Task: estimate the r2SCAN+rVV10 result for CsNaF₂ (Fm3̄m).
Answer: formation energy -2.6 eV per atom